Calculated properties

monoclinic CaOF [C2/m, monoclinic] by PBEsol => cell volume per atom 12.8 Å³ per atom
trigonal Cd₇Sn₂ intermetallic [P-31m, trigonal] by LDA (remark: doubtful: it includes the strain energy of another functional's geometry) => formation energy from the elements 0.08 eV atom⁻¹
ScMn2 [Fd-3m], on the lattice of ScOs2 by PBEsol => magnetization M 0.33 μB per atom
La2MnO4 [Fmmm] by HSE06 => maximum atom-resolved spin moment 4.341 μ_B
rhombohedral Ca₂ZnSO₆ [R-3, rhombohedral] by HSE06 => calculated lowest direct bandgap 4.042 eV, hole effective mass (harmonic mean over directions) 1.860 m₀
orthorhombic TiNiPt₂AlGa [Pmm2, orthorhombic], Pmm2-type order, 50% pairs of dissimilar atoms by r2SCAN+rVV10 => average DOS within approximately ±0.4 eV of the Fermi level 0.620 states/eV per atom
hexagonal BaAu₂Ge (barium gold germanide) [P6₃/mmc, hexagonal] by HISS => average DOS within approximately ±0.2 eV of the Fermi level 0.311 states/eV per atom
rhombohedral In₂PbZrO₆ (indium lead zirconium oxide) [R3, rhombohedral] by PBEsol => me* 1.04 m₀
cubic Laves phase HoAl₂ by r²SCAN (remark: not the ground state) => calculated band gap 0.00 eV
monoclinic C₆H₆N₂O₄S [Cc, monoclinic], +1.5% [001]/[010] shear strain by r2SCAN+D3(BJ) => energy relative to the unstrained structure 0.024 meV/atom, shear stress 0.038 GPa
monoclinic Hf₄Co₂NiPt intermetallic [Pm, monoclinic], under an applied pressure of 10 GPa by PBEsol => average DOS within approximately ±0.2 eV of the Fermi level 0.652 states/eV per atom
rhombohedral Sc₂GeCl₂ [R-3m, rhombohedral] by rev-vdW-DF2 => cell volume per atom 22.1 Å³ per atom